Simulation summary

(101)-oriented alpha-cristobalite SiO₂ with 4.9 Q3 Si-OH surface sites per nm², band of the O-H stretch of weakly hydrogen-bonded OH bonded to Si (the lower in wavenumber of 2 such; one mode per cell) at the reacting site before the step O-H* + SiH2I2 → O-SiH2I* + HI, lateral cell size 1.6 nm²
functional: PBEsol
remark: not checked against measurements; rough, from few k-points
infrared intensity per cell, sum of the two in-plane polarizations: 540 km/mol

amorphous Si₃N₄ surface terminated with 4.3 NH₂ and 4.3 NH groups per nm², band of the N-H stretch of weakly hydrogen-bonded NH bonded to two Si (one mode per cell) at the reacting site after the step N-H* + Hf(NMe2)4 → N-Hf(NMe2)3* + HNMe2, lateral cell size 1.2 nm²
functional: rev-vdW-DF2
remark: not checked against measurements; one small patch, and a learned potential made the glass; the product may have lower forms
IR intensity per cell from the dynamic dipole normal to the surface: 14 km/mol

amorphous InGaZnO₄ with 6.9 OH/nm², band of the bend of OH bonded to In and Zn (the lower in wavenumber of 2 such; one mode per cell) at the reacting site before the step O-H* + O-SiH2(NHtBu)* → (O)2SiH2* + tBuNH2 (earlier: SiH2(NHtBu)2 binds at O-H and loses NHtBu as tBuNH2), lateral cell size 1.2 nm²
functional: r2SCAN+rVV10
remark: not checked against measurements; one small patch, and a learned potential made the glass; less sure, as it couples to atoms that were held
IR intensity per cell from the dynamic dipole normal to the surface: 25 km/mol

Si(001)-2x1 with a chemisorbed H layer, band of the bend of GeH bonded to three Si (2 modes per cell) at the reacting site after the step H* + H* → H2(g) (with one atom from each of two neighbouring top atoms that aren't dimerised (SiH-H and GeH-H); each site atom also has an outer H), lateral cell size 2.4 nm²
functional: r2SCAN+rVV10
remark: not checked against measurements; the product may have lower forms
IR intensity per cell from the dynamic dipole normal to the surface: 0.3 km/mol